First-principles data

With r²SCAN+rVV10, we obtain for MgSb2S4 in Pnma, No. 62 a volume per atom of 22.7 Å³ per atom.

With DFT (r2SCAN), we obtain for LiBe2BO4 in Pc, No. 7 a G of 135 GPa and a modulus of elasticity in tension of 330 GPa.

Calculations on Ba3ScTe5 in P6_3/mcm, No. 193 with r²SCAN+rVV10 yield a bulk elastic modulus of 36 GPa.

Calculations on Hf2TiTaAl3 in P6mm, No. 183 with a learned potential, quasi-harmonic to first order, on a structure that the potential relaxed and DFT didn't yield a thermal expansion coefficient along the c axis at room temperature from a machine-learned potential of 8.6 ppm/°C.

With HSE06+D3, we obtain for (NO)(BF4) (nitrosonium tetrafluoroborate) in P2_12_12_1, No. 19 a net magnetic moment μ of 0.00 Bohr magnetons per atom.

Calculations on ScAsO4 (scandium arsenate) in I4_1/amd, No. 141 (temperature: 300) with Boltzmann equation in PET-MAD, on a structure that the potential relaxed and DFT didn't yield an off-diagonal share of the lattice thermal conductivity at room temperature in an MLIP-based BTE calculation of 4.68 %, a τ_4ph⁻¹/τ_tot⁻¹ for heat-carrying phonons at room temperature (machine-learned potential, Boltzmann equation) of 8.0 %, a κ-weighted median phonon MFP (MLIP, BTE, 300 K) of 23.9 nm, a BTE-calculated a-axis lattice thermal conductivity κL at room temperature using a machine learning potential (MLP) of 9.20 W/mK, a κL along b at room temperature (BTE, MLIP) of 9.20 W/mK and a κL,c(300 K) from MLIP + phonon BTE of 13.19 W/mK.

Calculations on Y3RuSe2(1 3 0) in Immm, No. 71 with DFT (r2SCAN) yield a surface energy σ of 0.65 J/m2.

With hybrid DFT (HSE06), we obtain for Rb2CdGe in Cmcm, No. 63 a calculated band-gap energy of 0.53 eV.

Calculations on Te2Se(0 2 1) in P2_12_12, No. 18 with DFT (r2SCAN) yield a surface energy σ of 0.08 J/m2.

Calculations on Y2InH in P4/nmm, No. 129 with DFT (r2SCAN) (remark: the magnetic order is undecided) yield a largest atomic magnetic moment of 0.12 μB, a net magnetization of 0.04 T, a modulus of the electron spin polarization P(EF) of 51 % and a magnetic energy difference ΔE = E_other − EFM (lowest-energy other order) of 4 meV per magnetic atom.

Calculations on Ba2Y2O5 in C2/m with Boltzmann equation in r²SCAN yield a fractional contribution of intermode tunnelling to κph at room temperature from the phonon Boltzmann equation in r2SCAN of 7.06 %, a max/min LTC anisotropy at room temperature (DFT-r2SCAN + BTE) of 1.49, a lowest principal lattice thermal conductivity at room temperature from the phonon Boltzmann equation with r2SCAN force constants of 3.59 W/mK, a mean relative phonon linewidth at room temperature (BTE, r2SCAN) of 3.04 % and a r²SCAN-calculated mean κph at room temperature of 4.7 W/mK.

With r²SCAN with spin-orbit coupling, we obtain for Ca2PtInGaAs3 in P3m1, No. 156 an average spin splitting at the Fermi level (r2SCAN) of 141 meV.